Computed values

ZrCo4Ga3 (R-3m, no. 166) by r²SCAN (remark: metallic, and in good metals electrons carry most of the heat) -> K/G 2.05, longitudinal wave velocity 5.53 km s⁻¹, shear wave velocity 3.01 km s⁻¹, average sound speed v_avg 3.36 km s⁻¹, Debye temperature θ_D 427 K, amorphous limit of the lattice thermal conductivity 1.2 W/(m·K)
silicon monophosphide (P-3m1, no. 164) by r2SCAN+rVV10 -> K/G 1.51, longitudinal wave velocity 5.66 km s⁻¹, shear wave velocity 3.36 km s⁻¹, average sound speed v_avg 3.72 km s⁻¹, Debye temperature θ_D 403 K, amorphous limit of the lattice thermal conductivity 0.91 W/(m·K)
Ti3Nb (Pmmn, no. 59) by r²SCAN (remark: metallic, and in good metals electrons carry most of the heat) -> K/G 4.42, longitudinal wave velocity 5.43 km s⁻¹, shear wave velocity 2.26 km s⁻¹, average sound speed v_avg 2.56 km s⁻¹, Debye temperature θ_D 294 K, amorphous limit of the lattice thermal conductivity 0.82 W/(m·K) [experiment: Ti0.75Nb0.25 (alloy): Debye temperature 252 K (calorimetric, low-temperature specific heat)]
ZrRuSi (P-62m, no. 189) by r²SCAN (remark: metallic, and in good metals electrons carry most of the heat) -> K/G 1.88, longitudinal wave velocity 6.72 km s⁻¹, shear wave velocity 3.75 km s⁻¹, average sound speed v_avg 4.17 km s⁻¹, Debye temperature θ_D 495 K, amorphous limit of the lattice thermal conductivity 1.3 W/(m·K)
La3Fe2C6 (P21/m, no. 11) by r²SCAN (remark: metallic, and in good metals electrons carry most of the heat) -> K/G 2.18, longitudinal wave velocity 4.85 km s⁻¹, shear wave velocity 2.59 km s⁻¹, average sound speed v_avg 2.89 km s⁻¹, Debye temperature θ_D 349 K, amorphous limit of the lattice thermal conductivity 0.92 W/(m·K)
Sr3IrZn3 (C2/m, no. 12) by r²SCAN (remark: metallic, and in good metals electrons carry most of the heat) -> K/G 2.20, longitudinal wave velocity 3.17 km s⁻¹, shear wave velocity 1.69 km s⁻¹, average sound speed v_avg 1.89 km s⁻¹, Debye temperature θ_D 187 K, amorphous limit of the lattice thermal conductivity 0.40 W/(m·K)
Ni2In-type rubidium sulphide by r2SCAN+rVV10 -> K/G 2.18, longitudinal wave velocity 3.16 km s⁻¹, shear wave velocity 1.69 km s⁻¹, average sound speed v_avg 1.88 km s⁻¹, Debye temperature θ_D 177 K, amorphous limit of the lattice thermal conductivity 0.36 W/(m·K)
V2CoIr (P4/mmm, no. 123) by r²SCAN (remark: metallic, and in good metals electrons carry most of the heat) -> K/G 2.74, longitudinal wave velocity 5.59 km s⁻¹, shear wave velocity 2.77 km s⁻¹, average sound speed v_avg 3.11 km s⁻¹, Debye temperature θ_D 397 K, amorphous limit of the lattice thermal conductivity 1.1 W/(m·K)
Y3MnInS7 (P63) by r²SCAN -> K/G 1.68, longitudinal wave velocity 4.88 km s⁻¹, shear wave velocity 2.81 km s⁻¹, average sound speed v_avg 3.12 km s⁻¹, Debye temperature θ_D 333 K, amorphous limit of the lattice thermal conductivity 0.75 W/(m·K)
Zn2TeS (Cm, no. 8) by r²SCAN -> K/G 2.06, longitudinal wave velocity 4.46 km s⁻¹, shear wave velocity 2.42 km s⁻¹, average sound speed v_avg 2.70 km s⁻¹, Debye temperature θ_D 280 K, amorphous limit of the lattice thermal conductivity 0.63 W/(m·K)
YScGa2 (Amm2, no. 38) by r²SCAN (remark: metallic, and in good metals electrons carry most of the heat) -> K/G 1.56, longitudinal wave velocity 5.23 km s⁻¹, shear wave velocity 3.07 km s⁻¹, average sound speed v_avg 3.41 km s⁻¹, Debye temperature θ_D 362 K, amorphous limit of the lattice thermal conductivity 0.81 W/(m·K)
La2FeAgN (P4/mmm, no. 123) by r²SCAN (remark: metallic, and in good metals electrons carry most of the heat) -> K/G 2.24, longitudinal wave velocity 4.39 km s⁻¹, shear wave velocity 2.32 km s⁻¹, average sound speed v_avg 2.60 km s⁻¹, Debye temperature θ_D 280 K, amorphous limit of the lattice thermal conductivity 0.66 W/(m·K)
V6CoAl (Pm-3, no. 200) by r²SCAN (remark: metallic, and in good metals electrons carry most of the heat) -> K/G 2.15, longitudinal wave velocity 7.15 km s⁻¹, shear wave velocity 3.83 km s⁻¹, average sound speed v_avg 4.28 km s⁻¹, Debye temperature θ_D 543 K, amorphous limit of the lattice thermal conductivity 1.5 W/(m·K)
TaMnIrZn (I-4m2, no. 119) by r²SCAN (remark: metallic, and in good metals electrons carry most of the heat) -> K/G 3.65, longitudinal wave velocity 4.38 km s⁻¹, shear wave velocity 1.96 km s⁻¹, average sound speed v_avg 2.22 km s⁻¹, Debye temperature θ_D 268 K, amorphous limit of the lattice thermal conductivity 0.77 W/(m·K)
C12H16N4Na (C2/c, no. 15) by r2SCAN+rVV10 -> K/G 2.55, longitudinal wave velocity 3.64 km s⁻¹, shear wave velocity 1.85 km s⁻¹, average sound speed v_avg 2.07 km s⁻¹, Debye temperature θ_D 294 K, amorphous limit of the lattice thermal conductivity 0.93 W/(m·K)
KPrF4 (Pnma, no. 62) by r²SCAN -> K/G 2.11, longitudinal wave velocity 4.74 km s⁻¹, shear wave velocity 2.55 km s⁻¹, average sound speed v_avg 2.85 km s⁻¹, Debye temperature θ_D 341 K, amorphous limit of the lattice thermal conductivity 0.89 W/(m·K)
LaFe6Al6 (Immm, no. 71) by r²SCAN (remark: metallic, and in good metals electrons carry most of the heat) -> K/G 1.44, longitudinal wave velocity 6.25 km s⁻¹, shear wave velocity 3.75 km s⁻¹, average sound speed v_avg 4.15 km s⁻¹, Debye temperature θ_D 503 K, amorphous limit of the lattice thermal conductivity 1.3 W/(m·K)
CaNiRhAs2 (P4/nmm, no. 129) by r²SCAN (remark: metallic, and in good metals electrons carry most of the heat) -> K/G 2.72, longitudinal wave velocity 5.09 km s⁻¹, shear wave velocity 2.53 km s⁻¹, average sound speed v_avg 2.84 km s⁻¹, Debye temperature θ_D 330 K, amorphous limit of the lattice thermal conductivity 0.86 W/(m·K)
Mg14NiAlO16 (Pmmm, no. 47) by r2SCAN+U -> K/G 1.35, longitudinal wave velocity 9.37 km s⁻¹, shear wave velocity 5.72 km s⁻¹, average sound speed v_avg 6.32 km s⁻¹, Debye temperature θ_D 895 K, amorphous limit of the lattice thermal conductivity 2.6 W/(m·K)
Y2CuSi2 (C2/m, no. 12) by r²SCAN (remark: metallic, and in good metals electrons carry most of the heat) -> K/G 1.45, longitudinal wave velocity 6.05 km s⁻¹, shear wave velocity 3.63 km s⁻¹, average sound speed v_avg 4.01 km s⁻¹, Debye temperature θ_D 445 K, amorphous limit of the lattice thermal conductivity 1.0 W/(m·K)
CuHPO3·2H2O (P212121, no. 19) by r²SCAN -> K/G 2.54, longitudinal wave velocity 5.37 km s⁻¹, shear wave velocity 2.73 km s⁻¹, average sound speed v_avg 3.05 km s⁻¹, Debye temperature θ_D 435 K, amorphous limit of the lattice thermal conductivity 1.4 W/(m·K)
LaAu12 (I4/mmm, no. 139) by r²SCAN (remark: metallic, and in good metals electrons carry most of the heat) -> K/G 6.26, longitudinal wave velocity 3.08 km s⁻¹, shear wave velocity 1.12 km s⁻¹, average sound speed v_avg 1.27 km s⁻¹, Debye temperature θ_D 141 K, amorphous limit of the lattice thermal conductivity 0.41 W/(m·K)
Sr2ScPt7P3 (I-4m2, no. 119) by r²SCAN (remark: metallic, and in good metals electrons carry most of the heat) -> K/G 2.51, longitudinal wave velocity 4.40 km s⁻¹, shear wave velocity 2.25 km s⁻¹, average sound speed v_avg 2.52 km s⁻¹, Debye temperature θ_D 288 K, amorphous limit of the lattice thermal conductivity 0.73 W/(m·K)
ScAuGa2 (Cmcm, no. 63) by r²SCAN (remark: metallic, and in good metals electrons carry most of the heat) -> K/G 2.46, longitudinal wave velocity 4.33 km s⁻¹, shear wave velocity 2.22 km s⁻¹, average sound speed v_avg 2.49 km s⁻¹, Debye temperature θ_D 285 K, amorphous limit of the lattice thermal conductivity 0.72 W/(m·K)
ZnInAlO4 (Cmcm, no. 63) by r²SCAN -> K/G 2.52, longitudinal wave velocity 6.93 km s⁻¹, shear wave velocity 3.53 km s⁻¹, average sound speed v_avg 3.96 km s⁻¹, Debye temperature θ_D 522 K, amorphous limit of the lattice thermal conductivity 1.5 W/(m·K)
BaMnSnF6 (P3, no. 143) by r2SCAN+U -> K/G 2.23, longitudinal wave velocity 3.99 km s⁻¹, shear wave velocity 2.11 km s⁻¹, average sound speed v_avg 2.36 km s⁻¹, Debye temperature θ_D 282 K, amorphous limit of the lattice thermal conductivity 0.73 W/(m·K)
NaY3SiS7 (P63, no. 173) by r²SCAN -> K/G 1.96, longitudinal wave velocity 5.58 km s⁻¹, shear wave velocity 3.08 km s⁻¹, average sound speed v_avg 3.43 km s⁻¹, Debye temperature θ_D 373 K, amorphous limit of the lattice thermal conductivity 0.87 W/(m·K)
Ba3Ir2NbO9 (P63/mmc, no. 194) by r²SCAN -> K/G 2.31, longitudinal wave velocity 5.41 km s⁻¹, shear wave velocity 2.84 km s⁻¹, average sound speed v_avg 3.17 km s⁻¹, Debye temperature θ_D 394 K, amorphous limit of the lattice thermal conductivity 1.1 W/(m·K)
Sr3IrIn (Pmmn, no. 59) by r²SCAN (remark: metallic, and in good metals electrons carry most of the heat) -> K/G 2.31, longitudinal wave velocity 2.59 km s⁻¹, shear wave velocity 1.36 km s⁻¹, average sound speed v_avg 1.52 km s⁻¹, Debye temperature θ_D 137 K, amorphous limit of the lattice thermal conductivity 0.27 W/(m·K)
TaCo3In2 (P4/mmm, no. 123) by r²SCAN (remark: metallic, and in good metals electrons carry most of the heat) -> K/G 1.97, longitudinal wave velocity 4.83 km s⁻¹, shear wave velocity 2.66 km s⁻¹, average sound speed v_avg 2.96 km s⁻¹, Debye temperature θ_D 358 K, amorphous limit of the lattice thermal conductivity 0.93 W/(m·K)
C13H14BN3O (P1, no. 1) by r2SCAN+rVV10 -> K/G 1.97, longitudinal wave velocity 3.79 km s⁻¹, shear wave velocity 2.09 km s⁻¹, average sound speed v_avg 2.33 km s⁻¹, Debye temperature θ_D 326 K, amorphous limit of the lattice thermal conductivity 0.98 W/(m·K)
Sr2Pt7GaP3 (I-4m2, no. 119) by r²SCAN (remark: metallic, and in good metals electrons carry most of the heat) -> K/G 3.49, longitudinal wave velocity 4.15 km s⁻¹, shear wave velocity 1.89 km s⁻¹, average sound speed v_avg 2.13 km s⁻¹, Debye temperature θ_D 244 K, amorphous limit of the lattice thermal conductivity 0.66 W/(m·K)